Relaxed structures from a DFT study of C on As's site at the B core of the 30° Shockley partial in BAs (F-43m)

They can include metastable forms and reference structures, such as a clean host or a free molecule. Learned potentials proposed many of the starting structures, and made any amorphous part.

The defect in the dipole's cell (As287B288C, net moment 1 μB), relaxed in r2SCAN:
576
Lattice="18.0959 -16.6167 0.8433 17.1672 16.6167 -0.6945 0 0 13.5337" pbc="T T T"
As 10.552 7.956 -0.269
B 12.528 8.638 -0.172
B 24.259 8.631 -0.213
As 12.543 10.722 -0.153
B 14.583 3.104 -0.056
As 14.53 5.177 -0.114
As 20.403 5.171 -0.091
B 16.487 5.863 -0.091
B 22.342 5.868 -0.137
As 16.466 7.935 -0.106
As 22.32 7.93 -0.146
B 18.422 8.621 -0.101
As 18.425 10.693 -0.079
B 14.521 11.398 -0.09
B 20.377 11.379 -0.098
As 18.517 2.409 -0.018
B 20.453 3.103 -0.044
As 14.566 13.474 -0.026
As 20.401 13.451 -0.044
B 16.542 14.166 0.001
As 16.674 -0.353 0.089
B 12.803 0.333 0.078
B 18.607 0.338 0.067
B 22.65 -2.404 0.222
As 10.908 -0.386 0.153
B 10.941 -2.472 0.256
As 24.717 -5.834 0.377
B 9.052 -5.304 0.401
As 9.054 -3.283 0.397
As 26.682 -2.954 0.394
As 7.091 -5.941 0.496
B 26.68 -5.091 0.458
B 5.174 -2.475 0.606
As 5.224 -0.372 0.737
B 28.704 -2.367 0.774
B 3.34 0.352 0.821
As 34.76 -0.356 0.959
B 32.838 0.353 1.002
As 3.544 2.435 1.004
B 5.55 3.113 1.08
As 28.852 -0.291 1.153
As 5.594 5.194 1.155
B 29.108 3.188 1.296
As 29.136 5.235 1.323
B 7.58 5.86 1.318
B 9.565 8.673 1.385
As 9.65 2.366 1.499
As 27.175 2.531 1.497
As 11.565 5.172 1.495
As 23.328 5.172 1.535
B 25.245 5.922 1.454
As 13.518 7.944 1.537
As 25.235 7.965 1.456
As 21.442 2.412 1.648
B 11.611 3.093 1.565
B 23.372 3.091 1.572
As 17.474 5.172 1.611
B 13.532 5.866 1.557
B 19.421 5.86 1.6
As 19.398 7.928 1.587
B 15.484 8.628 1.581
B 21.345 8.616 1.557
As 15.495 10.703 1.603
As 21.342 10.679 1.575
B 17.458 11.39 1.622
As 8.093 -0.563 1.747
As 25.407 -0.306 1.705
B 21.558 0.345 1.723
As 15.581 2.411 1.663
B 17.527 3.101 1.661
As 17.497 13.465 1.681
B 19.455 14.159 1.674
As 15.786 -14.175 1.849
B 17.745 -13.475 1.84
As 13.754 -0.361 1.805
As 19.619 -0.351 1.759
B 9.906 0.313 1.81
B 15.686 0.34 1.772
As 17.795 -11.402 1.904
B 19.759 -10.711 1.922
As 19.779 -8.636 1.948
B 15.866 -7.944 1.945
As 15.853 -5.876 1.934
B 17.8 -5.184 1.922
As 17.757 -3.113 1.875
B 13.842 -2.432 1.887
B 19.701 -2.422 1.871
B 13.911 -10.698 1.957
As 13.919 -8.636 1.976
B 21.745 -7.946 1.991
As 21.741 -5.867 1.973
B 11.947 -5.211 1.991
B 23.703 -5.166 2.035
As 11.916 -3.143 1.95
As 23.676 -3.087 1.962
B 25.634 -2.353 2.025
As 25.695 -8.653 2.137
B 10.022 -7.98 2.079
As 10.016 -5.931 2.085
B 8.069 -2.57 2.079
As 27.675 -5.837 2.199
B 6.117 -5.256 2.212
As 6.128 -3.203 2.249
B 27.163 0.569 2.167
B 29.665 -5.19 2.371
As 29.709 -3.112 2.441
B 6.342 0.316 2.41
B 31.711 -2.441 2.52
As 2.381 -0.362 2.494
B 0.465 0.349 2.539
As 31.905 -0.356 2.685
B 30.032 0.354 2.757
As 6.553 2.386 2.767
As 30.081 2.455 2.922
B 28.167 5.925 3.036
B 8.577 3.03 3.093
B 26.208 3.29 3.145
As 8.578 5.141 3.056
As 26.206 5.294 3.136
B 10.554 5.857 3.149
As 10.553 7.957 3.114
B 22.348 5.859 3.242
As 22.324 7.926 3.234
B 12.529 8.636 3.213
B 24.263 8.633 3.173
As 12.545 10.719 3.232
As 12.624 2.403 3.307
As 24.332 2.447 3.279
B 14.579 3.102 3.331
B 20.459 3.102 3.339
As 14.528 5.175 3.271
As 20.407 5.17 3.291
B 16.486 5.862 3.294
As 16.466 7.935 3.279
B 18.423 8.622 3.284
As 18.428 10.695 3.305
B 14.522 11.396 3.298
B 20.383 11.381 3.286
As 20.414 13.455 3.338
B 18.629 0.34 3.447
B 24.374 0.362 3.373
As 18.523 2.41 3.365
As 14.569 13.471 3.364
B 16.541 14.165 3.392
As 18.701 -14.177 3.52
B 20.676 -13.477 3.546
As 16.692 -0.352 3.469
As 22.489 -0.338 3.46
B 12.748 0.334 3.484
B 14.848 -13.463 3.57
As 14.88 -11.395 3.626
As 20.732 -11.403 3.615
B 16.83 -10.705 3.607
As 16.843 -8.635 3.632
B 18.798 -7.945 3.636
As 18.787 -5.873 3.624
B 14.872 -5.189 3.626
B 20.742 -5.184 3.645
As 14.832 -3.12 3.581
As 20.701 -3.112 3.589
B 10.928 -2.458 3.644
B 16.768 -2.423 3.554
B 22.649 -2.407 3.609
As 10.813 -0.392 3.558
B 22.709 -10.722 3.678
As 11.005 -8.649 3.745
As 22.733 -8.637 3.699
B 12.945 -7.949 3.68
As 12.933 -5.888 3.671
B 24.707 -7.948 3.795
As 24.715 -5.851 3.76
B 9.027 -5.238 3.791
As 9.015 -3.171 3.789
As 26.705 -3.03 3.795
As 7.087 -5.93 3.883
B 26.691 -5.134 3.851
B 5.203 -2.481 3.988
B 27.229 0.566 3.999
B 28.739 -2.395 4.124
As 5.336 -0.392 4.1
B 3.405 0.341 4.181
As 34.758 -0.357 4.369
As 28.995 -0.319 4.387
B 32.848 0.352 4.412
As 3.555 2.428 4.381
B 5.555 3.105 4.454
As 5.597 5.189 4.534
B 29.135 3.196 4.64
As 27.215 2.518 4.718
As 29.146 5.241 4.694
B 7.582 5.856 4.701
B 9.566 8.663 4.774
As 9.623 2.357 4.889
As 11.558 5.17 4.881
As 23.323 5.188 4.936
B 13.528 5.862 4.942
B 25.246 5.926 4.852
As 13.515 7.942 4.922
As 25.237 7.968 4.852
B 21.346 8.608 4.942
As 25.531 -0.283 5.023
As 15.587 2.411 5.045
As 21.438 2.416 5.043
B 11.597 3.085 4.951
B 17.532 3.1 5.045
B 23.361 3.12 4.978
As 17.477 5.171 4.995
B 19.424 5.858 4.984
As 19.398 7.926 4.971
B 15.483 8.626 4.966
As 15.494 10.702 4.989
As 21.34 10.673 4.961
B 17.459 11.39 5.007
B 15.703 0.341 5.145
B 21.528 0.346 5.144
As 17.5 13.464 5.066
B 19.46 14.159 5.056
As 15.79 -14.173 5.238
B 17.747 -13.472 5.23
As 13.775 -0.36 5.171
As 19.603 -0.351 5.169
B 9.798 0.301 5.248
As 17.796 -11.4 5.29
B 13.918 -10.693 5.335
B 19.759 -10.709 5.308
As 19.78 -8.634 5.333
B 15.868 -7.942 5.329
As 15.854 -5.875 5.319
B 17.8 -5.184 5.308
As 11.921 -3.143 5.327
As 17.757 -3.113 5.26
As 23.686 -3.08 5.343
B 13.846 -2.432 5.265
B 19.702 -2.422 5.26
As 13.923 -8.632 5.358
B 21.746 -7.945 5.375
As 10.019 -5.932 5.449
As 21.744 -5.865 5.357
B 11.95 -5.21 5.369
B 23.71 -5.164 5.416
B 25.652 -2.346 5.385
As 25.695 -8.66 5.522
B 10.023 -7.979 5.45
B 8.043 -2.564 5.547
As 27.675 -5.854 5.591
B 6.113 -5.263 5.604
As 6.115 -3.213 5.651
B 29.661 -5.195 5.756
As 29.701 -3.116 5.824
B 31.697 -2.439 5.906
As 8.034 -0.559 5.911
As 2.404 -0.363 5.866
B 0.482 0.349 5.919
B 6.23 0.334 5.851
As 31.838 -0.347 6.079
B 29.921 0.38 6.129
As 6.527 2.398 6.162
As 30.047 2.463 6.299
As 8.572 5.143 6.444
B 28.174 5.915 6.412
B 8.567 3.036 6.482
B 26.259 3.155 6.491
As 26.236 5.219 6.5
B 10.551 5.859 6.538
As 10.55 7.96 6.504
B 22.346 5.86 6.639
As 22.323 7.925 6.625
B 12.527 8.637 6.598
B 24.261 8.629 6.561
As 12.541 10.721 6.618
As 12.633 2.404 6.686
As 24.356 2.434 6.666
B 14.584 3.105 6.712
B 20.459 3.101 6.73
As 14.53 5.177 6.654
As 20.406 5.17 6.68
B 16.487 5.863 6.677
As 16.466 7.935 6.662
B 18.422 8.621 6.667
As 18.425 10.692 6.689
B 14.518 11.399 6.681
B 20.378 11.378 6.67
As 14.563 13.475 6.749
As 20.401 13.45 6.725
As 22.571 -0.339 6.834
B 12.804 0.333 6.846
B 18.623 0.339 6.849
B 24.514 0.375 6.78
As 18.522 2.409 6.754
B 16.539 14.166 6.775
As 18.705 -14.177 6.904
B 20.681 -13.48 6.928
B 16.765 -2.423 6.94
As 10.908 -0.386 6.92
As 16.683 -0.353 6.864
B 14.831 -13.468 6.954
As 14.874 -11.397 7.009
As 20.734 -11.405 6.997
B 16.827 -10.707 6.992
As 16.843 -8.635 7.016
B 18.798 -7.944 7.02
As 18.79 -5.872 7.008
B 14.868 -5.189 7.011
B 20.746 -5.181 7.029
As 14.828 -3.119 6.966
As 20.71 -3.107 6.973
B 10.941 -2.472 7.024
B 22.666 -2.408 6.995
B 22.711 -10.725 7.06
As 11 -8.647 7.127
As 22.733 -8.639 7.083
B 12.943 -7.952 7.063
As 12.928 -5.888 7.055
As 24.711 -5.851 7.145
B 24.707 -7.949 7.179
B 9.052 -5.304 7.169
B 26.684 -5.13 7.234
As 9.054 -3.283 7.165
As 26.691 -3.023 7.177
As 7.091 -5.942 7.269
B 5.174 -2.475 7.375
B 28.711 -2.403 7.506
As 5.223 -0.373 7.508
B 3.338 0.351 7.595
As 34.748 -0.357 7.749
As 28.91 -0.329 7.782
B 32.817 0.351 7.795
As 3.543 2.435 7.774
B 5.549 3.113 7.849
As 5.593 5.193 7.924
B 29.125 3.191 8.04
As 29.141 5.237 8.081
B 7.58 5.86 8.088
As 27.2 2.535 8.2
B 25.259 5.893 8.221
As 25.244 7.947 8.226
B 9.56 8.678 8.164
B 27.207 0.552 8.289
As 9.649 2.366 8.266
B 11.61 3.093 8.332
As 11.565 5.173 8.263
As 23.333 5.17 8.324
B 13.531 5.867 8.325
As 13.516 7.945 8.306
B 15.483 8.628 8.349
B 21.345 8.615 8.325
As 21.342 10.678 8.342
As 15.582 2.411 8.431
As 21.454 2.411 8.427
B 17.528 3.101 8.43
B 23.383 3.093 8.376
As 17.475 5.171 8.379
B 19.422 5.86 8.369
As 19.398 7.928 8.355
As 15.492 10.704 8.373
B 17.456 11.39 8.391
B 19.453 14.159 8.443
As 8.094 -0.564 8.514
B 15.687 0.34 8.54
B 21.601 0.346 8.535
As 17.494 13.464 8.452
As 15.777 -14.176 8.622
B 17.741 -13.476 8.613
As 17.76 -3.112 8.642
B 19.708 -2.421 8.642
As 13.754 -0.361 8.572
As 19.645 -0.351 8.554
As 25.463 -0.318 8.598
B 9.905 0.314 8.577
As 17.793 -11.403 8.673
B 13.915 -10.698 8.721
B 19.757 -10.712 8.691
As 13.921 -8.636 8.742
As 19.779 -8.636 8.716
B 15.867 -7.944 8.712
As 15.854 -5.876 8.701
As 21.741 -5.867 8.742
B 17.802 -5.183 8.691
As 11.916 -3.144 8.717
As 23.679 -3.088 8.736
B 13.842 -2.433 8.654
B 10.024 -7.985 8.847
B 21.745 -7.946 8.759
B 11.947 -5.213 8.758
B 23.705 -5.167 8.803
B 8.069 -2.57 8.846
B 25.65 -2.371 8.791
As 25.693 -8.654 8.908
As 10.017 -5.935 8.853
As 27.663 -5.828 8.987
B 6.118 -5.257 8.981
As 6.129 -3.204 9.017
B 29.655 -5.188 9.141
As 29.688 -3.111 9.212
B 6.345 0.317 9.177
B 31.687 -2.44 9.292
As 2.376 -0.363 9.268
B 0.455 0.348 9.316
As 31.816 -0.352 9.478
B 29.884 0.363 9.538
As 6.554 2.386 9.534
As 30.039 2.447 9.693
As 8.578 5.142 9.824
B 28.168 5.908 9.802
B 8.578 3.031 9.86
B 26.221 3.209 9.919
As 26.222 5.243 9.906
B 10.554 5.858 9.918
As 10.551 7.959 9.885
B 24.267 8.623 9.94
As 14.527 5.175 10.038
B 22.349 5.867 10.016
As 16.466 7.935 10.045
As 22.324 7.93 10.003
B 12.526 8.641 9.982
B 18.422 8.622 10.05
As 12.538 10.727 10.003
As 12.623 2.402 10.073
As 18.525 2.409 10.133
As 24.357 2.4 10.09
B 14.578 3.102 10.097
B 20.462 3.101 10.11
As 20.409 5.17 10.06
B 16.485 5.862 10.06
As 18.428 10.694 10.071
B 14.516 11.4 10.065
B 20.383 11.382 10.052
As 14.555 13.475 10.134
As 20.415 13.455 10.104
As 16.691 -0.353 10.236
B 12.745 0.333 10.249
B 18.627 0.339 10.219
B 16.53 14.166 10.159
As 18.696 -14.177 10.291
B 14.824 -13.475 10.342
B 20.674 -13.477 10.316
As 14.831 -3.123 10.347
B 16.767 -2.424 10.321
As 10.812 -0.393 10.324
As 22.594 -0.341 10.282
As 14.868 -11.404 10.395
As 20.731 -11.403 10.383
B 16.822 -10.711 10.376
B 22.708 -10.72 10.446
As 16.84 -8.638 10.4
B 12.942 -7.956 10.447
B 18.796 -7.945 10.404
As 12.932 -5.893 10.438
As 18.789 -5.873 10.392
B 14.87 -5.192 10.393
B 20.745 -5.178 10.414
As 20.703 -3.107 10.356
B 10.928 -2.459 10.411
B 22.651 -2.406 10.386
B 24.598 0.29 10.43
As 11.003 -8.66 10.513
As 22.733 -8.634 10.468
As 24.71 -5.843 10.534
B 24.706 -7.943 10.566
As 7.09 -5.936 10.649
B 9.028 -5.24 10.558
B 26.665 -5.096 10.641
As 9.016 -3.172 10.556
As 26.661 -2.967 10.593
B 5.204 -2.48 10.754
B 28.693 -2.401 10.893
As 5.338 -0.392 10.865
B 3.409 0.341 10.946
As 34.726 -0.357 11.138
As 3.556 2.429 11.147
As 28.767 -0.331 11.185
B 32.794 0.351 11.189
B 5.556 3.107 11.221
As 5.598 5.19 11.301
B 29.087 3.141 11.427
As 29.118 5.208 11.468
B 7.582 5.858 11.468
B 9.563 8.673 11.541
B 26.842 0.41 11.555
As 27.141 2.461 11.586
As 11.559 5.167 11.647
B 25.253 5.902 11.621
As 25.242 7.953 11.616
As 9.623 2.356 11.656
B 11.597 3.084 11.717
B 23.368 3.125 11.75
As 23.323 5.186 11.701
B 13.528 5.863 11.708
B 19.422 5.86 11.75
As 13.516 7.943 11.688
As 19.398 7.927 11.737
B 15.483 8.626 11.731
B 21.344 8.613 11.707
As 21.339 10.676 11.727
As 15.584 2.411 11.81
As 21.444 2.412 11.809
B 17.528 3.101 11.81
As 17.475 5.171 11.76
As 15.494 10.702 11.753
B 17.459 11.389 11.771
As 17.499 13.464 11.828
B 19.459 14.159 11.819
As 13.771 -0.361 11.935
As 19.607 -0.353 11.93
C 25.47 -0.305 11.928
B 15.696 0.34 11.908
B 21.538 0.338 11.91
As 15.771 -14.176 12.01
B 17.737 -13.474 11.998
As 17.755 -3.116 12.026
B 13.845 -2.433 12.031
B 19.699 -2.423 12.025
B 9.799 0.301 12.014
As 17.792 -11.401 12.057
B 13.899 -10.716 12.106
B 19.758 -10.706 12.075
As 13.912 -8.647 12.127
As 19.783 -8.628 12.1
B 15.861 -7.951 12.096
B 21.752 -7.932 12.143
As 15.849 -5.881 12.086
As 21.755 -5.844 12.126
B 11.948 -5.213 12.135
B 17.797 -5.187 12.074
As 11.92 -3.145 12.093
As 23.701 -3.019 12.108
B 25.594 -2.011 12.091
B 10.024 -7.985 12.217
As 10.018 -5.936 12.215
B 23.729 -5.123 12.186
As 25.695 -8.655 12.289
B 8.043 -2.564 12.313
As 27.667 -5.837 12.361
B 6.113 -5.262 12.368
As 6.115 -3.212 12.416
B 29.652 -5.18 12.527
As 29.68 -3.095 12.604
As 2.405 -0.363 12.624
B 6.232 0.335 12.616
B 31.678 -2.436 12.674
As 8.035 -0.559 12.677
B 0.483 0.349 12.672
As 31.768 -0.345 12.855
B 29.804 0.381 12.944
As 6.528 2.398 12.928
As 30.021 2.455 13.089
B 8.568 3.036 13.248
As 8.573 5.143 13.209
B 28.165 5.909 13.189
B 24.613 0.273 13.298
B 26.236 3.163 13.319
As 26.228 5.221 13.295
B 10.553 5.857 13.301
As 24.361 2.384 13.399
As 12.632 2.403 13.452
As 22.595 -0.341 13.575
As 18.706 -14.177 13.666
B 14.815 -13.475 13.726
B 20.682 -13.478 13.691
As 14.826 -3.121 13.732
As 20.704 -3.108 13.739
B 16.762 -2.425 13.705
As 14.865 -11.404 13.78
As 20.735 -11.403 13.762
B 16.821 -10.711 13.758
B 22.712 -10.721 13.826
As 16.839 -8.639 13.782
As 22.736 -8.633 13.849
B 12.94 -7.955 13.831
B 18.796 -7.946 13.787
As 12.927 -5.891 13.822
As 18.788 -5.873 13.774
B 14.866 -5.191 13.777
B 20.743 -5.179 13.796
As 10.997 -8.652 13.895
B 24.709 -7.939 13.944
